Calculated properties

Mo6OsGe [Pm-3], (210) surface by r2SCAN meta-GGA -> WF 4.52 eV
hafnium titanium nitride (HfTi5N6) [C2/m, #12], (10-1) facet by r2SCAN meta-GGA -> WF 2.61 eV
intermetallic CoGa(01-12) slab [R-3, #148] by r2SCAN meta-GGA -> WF 4.51 eV
TiFe4Co2Al2Si3(11-20) slab [P-3m1, #164], no spin by r2SCAN meta-GGA -> WF 4.74 eV
Ti3Sb [Pm-3n], (210) surface by r2SCAN meta-GGA -> WF 3.85 eV
intermetallic SrCo2Al9(010) slab [Cmc2_1, #36], no spin by r2SCAN meta-GGA -> WF 3.25 eV
rhodium hydride (RhH3) [C2/m, #12], (001) facet by r2SCAN+rVV10 -> WF 5.25 eV
Lu2HfZrAuTl3(110) slab [P4mm, #99] by r2SCAN meta-GGA -> WF 3.63 eV
intermetallic Fe3Pt(211) slab [Fm-3m, #225] by r2SCAN meta-GGA -> WF 4.39 eV
intermetallic LiAu2(0001) slab [R-3m, #166] by r2SCAN+rVV10 -> WF 4.31 eV
intermetallic Nb7Bi(111) slab [Pm-3, #200] by r2SCAN meta-GGA -> WF 3.58 eV
AgSn2SbTe2Se2 [Cmmm], (021) surface by r2SCAN+rVV10 -> WF 4.24 eV